| Compound | Case | Method | Remark | Result |
|---|---|---|---|---|
| InGaZnO4 (R3m) with Nb on 4% of the Ga sites (4.9×10²⁰ cm⁻³) | crystal with Ga and Zn in separate layers, periodic array of neutral dopants, at the undoped r2SCAN lattice, site symmetry m, no spin-orbit coupling | LAK on r2SCAN geometries | the same calculation in HSE06 missed its lab check | calculated bandgap shift of the undoped host with the same number of added electrons and a uniform compensating background 0.012 eV; blue shift of the absorption edge of the undoped host at the same electron concentration in jellium 1.133 eV; optical effective mass of the undoped host with the same number of electrons added in a jellium background 0.415 m_0; unscreened ħω_p (undoped host, same electron count, jellium background) 1.81 eV |
| C-substituted GaAlAs2 (P-4m2, 6.25% of the As sublattice, dopant concentration 1.4×10²¹ cm⁻³) | ordered alloy, periodic array of neutral dopants, at the undoped r2SCAN lattice, no spin-orbit coupling | TASK on r2SCAN geometries | the same calculation in HSE06 missed its lab check | calculated band gap change of the undoped host at the same hole concentration in a jellium background 0.029 eV; m*_opt (undoped host + jellium, same hole concentration) 0.507 m_0; unscreened ħω_p (undoped host, same hole concentration in jellium) 1.93 eV |
| Zn2SnO4 (P4122) with 3.12% of the Zn atoms replaced by Sb (7.7×10²⁰ cm⁻³) | periodic array of neutral dopants, site beside 4 O, at the undoped r2SCAN lattice, site symmetry 2, no spin-orbit coupling | TASK on r2SCAN geometries | the same calculation in HSE06 missed its lab check | calculated bandgap shift of the undoped host with the same number of added electrons and a uniform compensating background -0.028 eV; blue shift of the absorption edge of the undoped host at the same electron concentration in jellium 0.858 eV; optical effective mass of the undoped host with the same number of electrons added in a jellium background 0.414 m_0; unscreened ħω_p (undoped host, same electron count, jellium background) 1.60 eV |
| InGaZnO4 (R3m) with [Ti_In] = 4.9×10²⁰ cm⁻³ (4% of all In sites) | crystal with Ga and Zn in separate layers, periodic array of neutral dopants, at the undoped r2SCAN lattice, no spin-orbit coupling | LAK on r2SCAN geometries | the same calculation in HSE06 missed its lab check | calculated bandgap shift of the undoped host with the same number of added electrons and a uniform compensating background 0.006 eV; blue shift of the absorption edge of the undoped host at the same electron concentration in jellium 0.773 eV; optical effective mass of the undoped host with the same number of electrons added in a jellium background 0.359 m_0; unscreened ħω_p (undoped host, same electron count, jellium background) 1.37 eV |
| cubic BN (F-43m) with S on 3.12% of the N sites (2.7×10²¹ cm⁻³) | periodic array of neutral dopants, at the undoped r2SCAN lattice, no spin-orbit coupling | DFT (r2SCAN) | the same calculation in HSE06 missed its lab check | calculated bandgap shift of the undoped host with the same number of added electrons and a uniform compensating background -0.023 eV; optical effective mass of the undoped host with the same number of electrons added in a jellium background 0.441 m_0; unscreened ħω_p (undoped host, same electron count, jellium background) 2.88 eV |
| Si3Ge (P-4m2) with Tl on 1.04% of the Si sites (3.8×10²⁰ cm⁻³) | ordered alloy, periodic array of neutral dopants, site beside 2 Si and 2 Ge, at the undoped r2SCAN lattice, site symmetry mm2, no spin-orbit coupling | DFT (r2SCAN) | the same calculation in HSE06 missed its lab check; another form is close in energy, and other methods may prefer it | calculated band gap change of the undoped host at the same hole concentration in a jellium background 0.008 eV; m*_opt (undoped host + jellium, same hole concentration) 0.324 m_0; unscreened ħω_p (undoped host, same hole concentration in jellium) 1.27 eV |
| AlAs (F-43m) with S on 1.56% of the As sites (3.4×10²⁰ cm⁻³) | periodic array of neutral dopants, at the undoped r2SCAN lattice, no spin-orbit coupling | TASK on r2SCAN geometries | the same calculation in HSE06 missed its lab check | calculated bandgap shift of the undoped host with the same number of added electrons and a uniform compensating background -0.028 eV; optical effective mass of the undoped host with the same number of electrons added in a jellium background 0.358 m_0; unscreened ħω_p (undoped host, same electron count, jellium background) 1.15 eV |
| V-doped ZnO (P63mc, 2.78% of Zn sites substituted, 1.2×10²¹ cm⁻³) | periodic array of neutral dopants, at the undoped r2SCAN lattice, no spin-orbit coupling | TASK on r2SCAN geometries | the same calculation in HSE06 missed its lab check | calculated bandgap shift of the undoped host with the same number of added electrons and a uniform compensating background -0.068 eV; blue shift of the absorption edge of the undoped host at the same electron concentration in jellium 1.225 eV; optical effective mass of the undoped host with the same number of electrons added in a jellium background 0.458 m_0; unscreened ħω_p (undoped host, same electron count, jellium background) 1.88 eV |
| γ-InSe (R3m) with 2 % of the In atoms substituted by Zn, i.e. 3.4×10²⁰ Zn per cm³ | bulk layered crystal, periodic array of neutral dopants, site beside 3 Se and 1 In (in its layer's lower half, along z), at the undoped r2SCAN+rVV10 lattice, site symmetry 3m, no spin-orbit coupling | TASK on r2SCAN+rVV10 geometries | the same calculation in HSE06 missed its lab check; another form is close in energy, and other methods may prefer it | calculated band gap change of the undoped host at the same hole concentration in a jellium background 0.012 eV; optical gap widening in a charged cell of the undoped host with as many holes and a uniform negative background 0.478 eV; m*_opt (undoped host + jellium, same hole concentration) 0.528 m_0; unscreened ħω_p (undoped host, same hole concentration in jellium) 0.942 eV |